DFT results

r2SCAN meta-GGA gives orthorhombic ordered InTe0.5S0.5 (space group Pmn2_1) (remark: doubtful: it relaxed to a cell whose proportions differ from the given one's by over 8%; without LO-TO splitting) a top optical phonon of 308 cm-1.
r2SCAN meta-GGA predicts that LaV6Sn6 (space group P6/mmm) (remark: without LO-TO splitting) has a top optical phonon of 307 cm-1.
DFT (PBEsol) gives tetragonal Ag2HgGeSe4 (space group I-42m) (remark: without LO-TO splitting) a top optical phonon of 259 cm-1.
DFT (PBEsol) gives TlCdInBr6 (space group P312) (remark: without LO-TO splitting) a top optical phonon of 176 cm-1.
DFT (PBEsol) gives tetragonal TaGa2Al (space group I4/mmm) (remark: without LO-TO splitting) a top optical phonon of 338 cm-1.
DFT (PBEsol) gives NiB4 (space group R-3m) (remark: without LO-TO splitting) a top optical phonon of 957 cm-1.
PET-MAD-S 1.6 (machine-learned potential) predicts that tetragonal CaAg2Zn2 (space group I4/mmm) (remark: without LO-TO splitting) has a top optical phonon of 196 cm-1.
PET-MAD-S 1.6 (machine-learned potential) predicts that tetragonal V3Rh2Pt (space group P4/mmm) (remark: without LO-TO splitting) has a top optical phonon of 275 cm-1.
PET-OMat-S+D3(BJ) (machine-learned potential) gives monoclinic InSbSe (space group Cm) (remark: without LO-TO splitting) a top optical phonon of 208 cm-1.
DFT (PBEsol) gives Ag2SiTe3 (space group Imm2) (remark: without LO-TO splitting) a top optical phonon of 348 cm-1.
DFT (PBEsol) predicts that tetragonal Co5Si (space group P4/mmm) (remark: without LO-TO splitting) has a top optical phonon of 387 cm-1.
MACE-MPA-0+D3(BJ) (machine-learned potential) gives tetragonal RbK2OsO4 (space group I-4m2) (remark: without LO-TO splitting) a top optical phonon of 766 cm-1.
DFT (PBEsol) predicts that monoclinic Ba2Mg6In (space group C2/m) (remark: without LO-TO splitting) has a top optical phonon of 259 cm-1.
SevenNet-l3i5 (machine-learned potential) gives tetragonal Hf2Zn2Ga (space group P4/mbm) (remark: without LO-TO splitting) a top optical phonon of 276 cm-1.
DFT (PBEsol) predicts that tetragonal TaIr2 (space group I4_1/amd) (remark: without LO-TO splitting) has a top optical phonon of 203 cm-1.
DFT (PBEsol) gives monoclinic Y3RhNi (space group P2_1/m) (remark: without LO-TO splitting) a top optical phonon of 231 cm-1.
DFT (PBEsol) predicts that trigonal MgCd3Zn2S6 (space group P31m) (remark: without LO-TO splitting) has a top optical phonon of 327 cm-1.
DFT (PBEsol) predicts that tetragonal Ba2CrO3F (space group P4/nmm) (remark: without LO-TO splitting) has a top optical phonon of 620 cm-1.
MACE-MPA-0 (machine-learned potential) predicts that La2YNi (space group Pnma) (remark: without LO-TO splitting) has a top optical phonon of 142 cm-1.
DFT (PBEsol) predicts that tetragonal TaNb4CN4 (space group I4mm) (remark: without LO-TO splitting) has a top optical phonon of 698 cm-1.
SevenNet-l3i5 (machine-learned potential) gives Fe4Ge (space group I4/m) (remark: doubtful: it relaxed to a cell whose proportions differ from the given one's by over 8%; without LO-TO splitting) a top optical phonon of 211 cm-1.
DFT (PBEsol) gives rhombohedral Co2Pd2Ni (space group R3m) (remark: without LO-TO splitting) a top optical phonon of 291 cm-1.
DFT (PBEsol) gives rhombohedral Pd2NiGe4 (space group R-3m) (remark: without LO-TO splitting) a top optical phonon of 286 cm-1.
DFT (PBEsol) gives rhombohedral SrCaNF (space group R3m) (remark: without LO-TO splitting) a top optical phonon of 452 cm-1.
DFT (PBEsol) predicts that Ti6Co5Cu (space group Immm) (remark: without LO-TO splitting) has a top optical phonon of 321 cm-1.
r2SCAN meta-GGA predicts that V2Se3 (space group P21/m) (remark: without LO-TO splitting) has a top optical phonon of 355 cm-1.
EAM (force field) gives orthorhombic Pt6AuCu5 (space group Immm) (remark: without LO-TO splitting) a top optical phonon of 224 cm-1.
PET-OMat-S (machine-learned potential) gives monoclinic Pt2Ni3B2 (space group C2/m) (remark: without LO-TO splitting) a top optical phonon of 532 cm-1.
EAM (force field) gives rhombohedral CoPd2Ni4 (space group R3m) (remark: without LO-TO splitting) a top optical phonon of 298 cm-1.
r2SCAN meta-GGA gives cubic MnRuCoSn (space group F-43m) (remark: without LO-TO splitting) a top optical phonon of 223 cm-1.
SevenNet-0 (machine-learned potential) gives cubic LiTaRuSi (space group F-43m) (remark: without LO-TO splitting) a top optical phonon of 413 cm-1.
Stillinger-Weber (force field) predicts that tetragonal ordered Cd0.2Hg0.8Se0.4Te0.6 (space group I-4m2) (remark: without LO-TO splitting) has a top optical phonon of 204 cm-1.